Formula, Symmetry, System, Method, Remark, Result
CdTe, -, "I substitutional on Te, charge +1, atom: Cd with 3 Te at 2.79 to 2.80 Å and 1 I at 3.11 Å, 3.1 Å from the defect", HSE06 ΔSCF on r2SCAN geometries, "such values missed their lab check, which had only other elements", core-level Cd 3d binding-energy shift (relative to the perfect crystal) 0.55 eV
"wz-CdS (P6_3mc) with In substituting on 6.25% of the Cd sites, 1.2×10²¹ cm⁻³", -, "ordered neutral dopants, r2SCAN+rVV10 lattice parameters of the pristine host, spin-orbit coupling neglected", HSE06 on r2SCAN geometries, not checked against measurements, spectral weight kept by the unfolded band (at the Fermi surface) 69 %; share of the band on In (at the Fermi surface) 24 %; share of the band on the replaced atom before doping (at the Fermi surface) 2.9 %
excess argon atom in a-Ti37Al27C36, -, "in one cell, at the most stable site, with nearby atoms Ti 2.67, C 2.85, Al 2.89, Ti 2.89, Ti 3.12 Å away, without zero-point energy", PBEsol on rescaled r2SCAN geometries, "not checked against measurements; the glass itself settled at a site, which makes this unsure; a most stable site has a host atom moved to another place, and a lower one may have been missed; a learned potential made the glass", "solution energy at the most stable site (per atom, from Ar gas) 3.44 eV"
gaseous Fe(PF3), -, name: (trifluorophosphine)iron, G0W0@ωB97X-D3(BJ)//ωB97X-D3(BJ), not checked against measurements; a ground state's spin is unsure, "binding energy of occupied level 13 (counted from the highest, with levels of like energy grouped) 22.7 eV; binding energy of occupied level 14 (counted from the highest, with levels of like energy grouped) 38.4 eV; binding energy of occupied level 15 (counted from the highest, with levels of like energy grouped) 39.8 eV"
OH-functionalized amorphous InGaZnO4 (6.9 groups/nm²), -, "reaction O-H* + O-TiCl3* → (O)2TiCl2* + HCl (later ligand exchange; following O-H* + TiCl4 → O-TiCl3* + HCl; the grafted Ti is bonded to one O and one OH of the surface), 1.16 nm² supercell", r2SCAN+rVV10, one patch of a glass that a learned potential made, zero-point correction to the activation barrier -0.08 eV; zero-point correction to the reaction energy (to the separated products) -0.15 eV
rutile GeO2, P42/mnm, "Hg on Ge's site, net spin 1 μB at charge +1 and 2 μB at charge 0", HSE06, such values missed their lab check, emission width at 0 K (electron capture at charge +1) 0.65 eV
alpha-quartz O2Si, -, "C substitutional on O next to Cu in an interstitial position, total magnetic moment 1 μB for q = -2 and 0 μB for q = -3, metastable configuration at q = -2", HISS, "one charge is never the lowest (negative U); an unsure charge correction; such barriers missed their lab check, and real ones can be far lower", classical capture barrier from the configuration-coordinate curves (electron capture at charge -2) 0.24 eV; Marcus capture barrier (electron capture at charge -2) 0.25 eV
gas-phase ion-pair formation e⁻ + Hf(allyl)(NMe2)3 → Hf(allyl)(NMe2)2⁺ + NMe2⁻ + e⁻, -, -, B2GP-PLYP-D3(BJ)//ωB97X-D3(BJ), not checked against measurements, thermochemical threshold energy at 0 K 8.50 eV
water-induced Si–O bond scission of Si(OH)F2-OH in aqueous medium, -, "neat H₂O, associative path, 3 added explicit H₂O", PBE0-D3(BJ)/SMD//B3LYP-D4, this method missed its lab check, "Gibbs energy barrier at 25 °C (largest rise from the reactants or any minimum reached first) 30.1 kJ/mol; log10 of the Eyring rate per bond in s⁻¹ (25 °C, in pure water) 7.5"
"bare CoSi2(111), ending in a Si-Co-Si trilayer", -, "surface Si atom (bonded to 3 Co and 2 Si, and to Cl of the adsorbate; level with the adsorbate-free surface's top heavy atom) beside intact adsorbed MoOCl4, coverage 0.91 per nm²", r2SCAN+rVV10, "partly dissociated, with a bond stretched by over 18%; at best metastable, as a reacted form is lower", shortest bond length Si-Co 2.26 Å; longest bond length Si-Co 2.30 Å; shortest bond length Si-Si 2.54 Å; longest bond length Si-Si 2.59 Å; bond length Si-Cl (to the adsorbate) 2.23 Å
bare Ti(0001), -, "reaction WF6 → WF5* + F* (dissociative adsorption), 1.19 nm² cell", r2SCAN+rVV10, "may bind too weakly, as it quenches the slab's magnetism in r2SCAN+rVV10; r2SCAN+rVV10's magnetism here may be an artefact", zero-point correction to the adsorption energy before reaction -0.04 eV
HfO4Si, "I41/amd, tetragonal", "N substitutional on O next to a P substitutional on Si, charge +1, spin 1/2, about Cs symmetry, nucleus: O with 1 P at 1.54 Å and 2 Hf at 2.21 to 2.36 Å, 2.66 Å from the atom with the most spin, mean of 2 alike", r2SCAN on HSE06 geometries, -, quadrupole coupling eQVzz/h of ¹⁷O -5.21 MHz; net spin on the atom (in its Voronoi cell) 0.031 electrons
polar orthorhombic (Pca21) ZrO2 with Al on 3.12% of the cation sites and Cl on 1.56% of the anion sites, -, "stress-free, one quasi-random Zr31AlO63Cl cell", r2SCAN+rVV10, not checked against measurements, Hill bulk modulus 198 GPa; Hill shear modulus 103 GPa
vapor-phase conversion of PtF6 to Pt(CH3C(O)O)F5 by protonolysis with CH3C(O)OH (byproduct HF), -, -, ωB97X-D3(BJ), -, Pt-F distance (reacting bond in the first reactant) 1.82 Å; Pt-F Mayer bond order (reacting bond in the first reactant) 0.93; Hirshfeld charge on the Pt in the first reactant 1.05 e; H-O distance (reacting bond in the second reactant) 0.97 Å; H-O Mayer bond order (reacting bond in the second reactant) 0.95
GB diffusion of F in bcc Mo (along the Σ5(210)[001] STGB), -, -, r²SCAN, this method missed its lab check, "activation energy including any defect formation (along [001]) 0.56 eV; activation energy including any defect formation (along [1-20]) 1.79 eV; activation energy in the easiest direction minus the bulk's -0.01 eV; activation energy in the easiest direction minus the bulk's, plus the segregation energy -2.69 eV"
Al3Ni2, "P-3m1, trigonal", "I in an interstitial position, host Al forced off its site and replaced there by I, exposed to 1 bar I2 gas, compound formation suppressed", r²SCAN, "not checked against measurements; the lowest interstitial has a host atom off its site, which may take a high barrier to reach; in the undisturbed crystal it would dissolve less, bind to vacancies much more strongly and perhaps move faster", log10 of the solubility in I atoms per host atom (100 °C) -64.8; log10 of the solubility in I atoms per host atom (400 °C) -37.9; log10 of the solubility in I atoms per host atom (800 °C) -25.3
amorphous GeSe2, -, "reaction Se-Se + H2S → Se-SH + H-Se of one molecule with one Se-Se bond, at one 2.36 Å bond picked as typical, with the attacked Se bonded to 1 Se and 1 Ge, and the leaving Se to 1 Ge and 1 Se at an angle of 98° to the bond, in the product", r2SCAN+rVV10, a learned potential made the glass, distance from the attacked Se to the leaving Se 3.63 Å; distance from the attacked Se to the molecule's S 2.20 Å; distance from the molecule's S to the transferred H 3.27 Å; distance from the leaving Se to the transferred H 1.47 Å
oxygen vacancy (V_O) close to the interface between amorphous HfO2 and amorphous Al2O3, -, "mixed Al/Hf coordination (2 Al, 1 Hf), 0.9 Å inside a-Al2O3 from interface 1", HISS, one site in one model; a metastable level in HSE06; the same calculation in HSE06 missed its lab check, transition level above valence band of amorphous HfO2 (+1/0) 4.04 eV
hydroxylated m-HfO2(001) at a bridging OH coverage of 7.6 nm⁻², -, "As atom (bonded to 3 H, and to Hf of the surface) of intact adsorbed AsH3, 0.95 nm⁻² coverage", HSE06 ΔSCF on r2SCAN+rVV10 geometries, "its lab check passed, but had no case like this; its calibration, in a metal, may not carry over", "core-level As 3d5/2 binding energy (from the vacuum level of the adsorbate-free surface, calibrated to one measured line) 48.21 eV"
amorphous In-Zn mixed oxide with a molar In-to-Zn ratio of 2:1, -, "Zn atom (bonded to 4 O at 1.87 to 2.06 Å), defect-free, melt-quenched sample 6", LAK on r2SCAN geometries, such values missed their lab check; a learned potential made the glass, quadrupole coupling C_Q of ⁶⁷Zn 23.1 MHz
amorphous Ga-Zn mixed oxide with a molar Ga-to-Zn ratio of 1:2, -, "O atom (neighbours Ga at 1.81 Å (which has 4 O), Zn at 1.92 Å (4 O), Zn at 1.94 Å (4 O)), no defects, quench #1, broadening = 1 eV, energy calibrated to expt. ZnO peak", r2SCAN with a full core hole, such values missed their lab check; a learned potential made the glass, onset of the O K-edge absorption (where the cross-section reaches 0.25 Mb) 532.30 eV; centroid of the O K-edge absorption (over 528 to 548 eV) 538.94 eV; peak energy of the O K-edge absorption (1st of 3 peaks) 534.1 eV; peak energy of the O K-edge absorption (2nd of 3 peaks) 537.2 eV; peak energy of the O K-edge absorption (3rd of 3 peaks) 542.4 eV
the aqueous equilibrium [Ru(CH2N5)(H2O)5]⁺ + CH2N5⁻ ⇌ [Ru(CH2N5)2(H2O)4] + H2O, -, "ligand, in any protonation state: 5-aminotetrazolate", r2SCAN-D4/SMD//B3LYP-D4 with no outer waters, the same calculation in ωB97M-V/SMD missed its lab check; the method's mean absolute error on like measurements is 10.1 log units, log10 of the binding constant at 25 °C 13.9
LiF(100) facet, -, "ligand transfer F* + SiBr(CH3)3 → Br* + SiF(CH3)3, which hands Br to a top Li atom (originally bonded to 5 F), 1.18 nm² surface cell", rev-vdW-DF2//r2SCAN+rVV10, not checked against measurements; the product has a lower form, reaction energy (from the separated reactants to the separated products) 1.32 eV; desorption energy of the gaseous product 0.95 eV
amorphous In-Zn oxide (In:Zn = 1:2), -, "O atom (bonded to 2 In and 2 Zn; 3.56 Å from the defect) at an O vacancy holding two H (charge 0; as two H on metals; the missing O was bonded to 1 In and 3 Zn; nearest metals Zn at 1.9 Å, Zn at 2.0 Å, In at 2.1 Å, Zn at 2.7 Å and Zn at 2.9 Å)", HSE06 on r2SCAN geometries, such values missed their lab check; a learned potential made the glass, quadrupole coupling C_Q of ¹⁷O -2.41 MHz
Al7BN8, "Cm, monoclinic", "Li substitutional on Al, ordered alloy, Wyckoff position 4b, coordinated by 4 N at an average distance of 1.90 Å", DD-RSH-CAM, this charge state isn't settled, "distance from the Li atom to its nearest neighbour, N (charge -2) 1.94 Å; displacement of the Li atom from the lattice site (charge -2) 0.09 Å"
amorphous In-Zn mixed oxide with a molar In-to-Zn ratio of 5:1, -, "Zn atom (bonded to 4 O at 1.92 to 2.08 Å), defect-free, melt-quenched sample 7", LAK on r2SCAN geometries, "such values missed their lab check; a learned potential made the glass; the sign means little, as η is near 1", quadrupole coupling C_Q of ⁶⁷Zn 29.1 MHz
substitutional Sn_Si near the interface of Si4O5N2 with an Si(001) substrate, -, "mixed N/O coordination (1 N, 3 O), 1.2 Å inside a-Si4O5N2 from interface 2", HISS, one site in one model; one charge is only metastable; includes a wider rearrangement of the stack; the same calculation in HSE06 missed its lab check, transition level above valence band of Si (0/-1) 3.46 eV; transition level above valence band of Si (0/-2) 2.28 eV
OZn, -, "S substitutional on O, charge +1, spin 1/2, about C1 symmetry, nucleus: O with 4 Zn at 1.96 to 1.98 Å, 3.24 Å from the atom with the most spin", r2SCAN on HSE06 geometries, "this charge is never the stable one; not fully relaxed; probably depends on the cell's size; sensitive to the k-mesh; rough, as it's sensitive to the k-mesh; in a test radical the isotropic part was over 25% off the all-electron value", isotropic ¹⁷O hyperfine coupling a -2.38 MHz; axial ¹⁷O hyperfine coupling b (A∥ = a + 2b) -3.33 MHz
"MoO2I/MoSi2(110) (tetragonal phase, Mo/Si-terminated)", -, -, optB88-vdW//rev-vdW-DF2, the same calculation in rev-vdW-DF2 missed its lab check, "adsorption energy (negative if bound) -4.87 eV; formation energy (against Mo(s), HI(g), H2O(g) and H2(g)) -3.43 eV"
amorphous InGaZnO_x (In/Ga/Zn molar ratio 10/1/1), -, "O atom (bonded to 4 In at 2.18 to 2.31 Å), defect-free, melt-quenched sample 5", r2SCAN with semicore states, such values missed their lab check; a learned potential made the glass, quadrupole coupling C_Q of ¹⁷O 3.08 MHz
bare Al(111), -, "ordered monolayer of the thiol C18H38S (R-SH → RS* + ½ H2, R = octadecyl), 3.63 molecules per nm², 1 per cell", BEEF-vdW on rev-vdW-DF2 geometries, this kind of calculation missed its lab check; such changes were mostly too negative; a thicker slab binds a little more weakly, change in work function on coating -0.79 eV
HfZrO4, Pc, "W on Hf's site next to interstitial H, net spin 1 μB at charge 0 and 2 μB at charge -1, in a metastable form at charge -1", r²SCAN, such values missed their lab check, "relaxation energy (charge 0, from the geometry of charge -1) 1.49 eV; Huang Rhys factor (charge 0, from the geometry of charge -1) 40; effective phonon energy (charge 0, along the 0/-1 configuration coordinate) 34 meV; effective phonon energy (charge -1, along the 0/-1 configuration coordinate) 21 meV"